- SnVH (11-20) (P-6m2), slab thickness = 8.1 Å: revPBE workfunction 3.73 eV
- HfGeO4 (001) (I41/a), slab thickness = 7.9 Å: GGA-PBE conduction band minimum below the vacuum level 4.12 eV